Computed values

compound & space group & system & method & remark & result \\
\hline
CoSi₂(111) (bare, Si-Co-Si termination) & - & N atom (bonded to 2 C and Zr, and to Si of the surface; one of 3 alike) of intact adsorbed Zr(NMe2)4, θ = 0.91 nm⁻² & PBEsol ΔSCF on r²SCAN+rVV10 geometries & not checked against measurements & core-level N 1s binding-energy shift (relative to N bonded to 2 C and Zr in gaseous Zr(NMe2)4, after adding the adsorbate-free surface's work function) 1.24 eV \\
a-Al₂O₃ with OH coverage of 7.2 nm⁻² & - & N atom (in NH2; bonded to 2 H, and to O of the surface; accepting an H bond from O) of reacted NH (turned into NH2 (with H from the slab, on O)), θ = 0.90 nm⁻² & r²SCAN ΔSCF on r²SCAN+rVV10 geometries & not checked against measurements; one small patch, and a learned potential made the glass; the surface is metastable, as it has a lower form; other products may be lower & core-level N 1s binding-energy shift (relative to N bonded to 3 H in gaseous NH3) 0.45 eV; initial-state part of the N 1s shift (relative to N bonded to 3 H in gaseous NH3) 2.21 eV; final-state (screening) part of the N 1s shift (relative to N bonded to 3 H in gaseous NH3) -1.76 eV \\
Ru(0001) slab with an ordered (2×2) overlayer of O adatoms in threefold hcp positions (¼ monolayer) & - & N atom (in C2H6N; bonded to 2 C, and to Ru of the surface) of reacted Sn(NMe2)4 (split into C6H18N3Sn (on Ru) and C2H6N (on Ru)), θ = 0.99 nm⁻² & r²SCAN ΔSCF on r²SCAN+rVV10 geometries & not checked against measurements; other products may be lower & core-level N 1s binding-energy shift (relative to N bonded to 2 C and Sn in gaseous Sn(NMe2)4, after adding the adsorbate-free surface's work function) -0.88 eV; initial-state part of the N 1s shift (relative to N bonded to 2 C and Sn in gaseous Sn(NMe2)4, after adding the adsorbate-free surface's work function) 2.48 eV; final-state (screening) part of the N 1s shift (relative to N bonded to 2 C and Sn in gaseous Sn(NMe2)4, after adding the adsorbate-free surface's work function) -3.36 eV \\
AlN & - & Ga–vacancy complex (Ga_Al–V_N), charge +1, atom: N with 3 Al at 1.88 to 1.90 Å and 1 Ga at 1.96 Å, 2.0 Å from the defect & r²SCAN ΔSCF & such values missed their lab check & core-level N 1s binding-energy shift (relative to the perfect crystal) 0.43 eV; initial-state part of the N 1s shift (relative to the perfect crystal) 0.71 eV; final-state (screening) part of the N 1s shift (relative to the perfect crystal) -0.28 eV \\
a-SiO₂ with OH coverage of 4.1 nm⁻² & - & N atom (in a molecule with no bond to the surface; bonded to H, C and Si; accepting an H bond from O) of intact adsorbed SiH2(NHtBu)2, θ = 0.69 nm⁻² & r²SCAN ΔSCF on r²SCAN+rVV10 geometries & not checked against measurements; one small patch, and a learned potential made the glass; the surface is metastable, as it has a lower form & core-level N 1s binding-energy shift (relative to N bonded to H, C and Si in gaseous SiH2(NHtBu)2) 0.38 eV; initial-state part of the N 1s shift (relative to N bonded to H, C and Si in gaseous SiH2(NHtBu)2) 1.15 eV; final-state (screening) part of the N 1s shift (relative to N bonded to H, C and Si in gaseous SiH2(NHtBu)2) -0.77 eV \\
β-Si₃N₄ & P6₃/m, No. 176 & C–Ti complex (C_N–Ti_Si), charge -1, on the N site with 3 Si at 1.73 to 1.74 Å, atom: N with 2 Si at 1.68 to 1.69 Å and 1 Ti at 1.91 Å, 1.9 Å from the defect & PBEsol ΔSCF on r²SCAN geometries & such values missed their lab check & core-level N 1s binding-energy shift (relative to the same site in the perfect crystal) -1.36 eV; core-level N 1s binding-energy shift (relative to the mean over N's sites in the perfect crystal) -1.65 eV \\
bare non-crystalline InGaZnO₄ & - & N atom (in C6H18N3Ti; bonded to 2 C and Ti, and to Zn of the surface; one of 2 alike) of reacted Ti(NMe2)4 (split into C6H18N3Ti (on O and Zn) and C2H6N (on Ga)), θ = 0.86 nm⁻² & r²SCAN ΔSCF on r²SCAN+rVV10 geometries & not checked against measurements; one small patch, and a learned potential made the glass; other products may be lower & core-level N 1s binding-energy shift (relative to N bonded to 2 C and Ti in gaseous Ti(NMe2)4) 1.86 eV; initial-state part of the N 1s shift (relative to N bonded to 2 C and Ti in gaseous Ti(NMe2)4) 2.85 eV; final-state (screening) part of the N 1s shift (relative to N bonded to 2 C and Ti in gaseous Ti(NMe2)4) -0.99 eV \\
TiN(001)/a-HfO₂/TiN(001) stack with 5.2 extra O atoms per nm² & - & N atom (bonded to 5 Ti at 2.06 to 2.15 Å; 3.1 Å from the defect's centre; in the electrode's outer plane) at F on O's site (1.9 Å into the amorphous HfO2 from the electrode's outer plane) in a stack & PBEsol ΔSCF on r²SCAN geometries & atoms' shifts narrowly missed their lab check; one small model of the interface; the stack has a lower, rebuilt form & core-level N 1s binding-energy shift (relative to the same atom without the defect) 0.12 eV; initial-state part of the N 1s shift (relative to the same atom without the defect) 0.12 eV; final-state (screening) part of the N 1s shift (relative to the same atom without the defect) 0.00 eV \\